First-principles data

hydroxylated monoclinic HfO2(-111) slab carrying 2.3 terminal OH groups, 2.3 bridging OH groups and 2.3 H2O molecules per square nanometer of surface, surface Hf atom (bonded to 7 O; 2.0 Å below the adsorbate-free surface's top heavy atom) beside intact adsorbed Hf(NMe2)4, coverage 0.76 × 10¹⁴ cm⁻² by PBEsol ΔSCF on r²SCAN+rVV10 geometries (remark: its lab check passed, but had no case like this; at best metastable, as a reacted form is lower; a bond of the surface opens; less sure for a transition metal in a compound) → core-level Hf 4f7/2 binding-energy shift (relative to the substrate's own line) 0.21 eV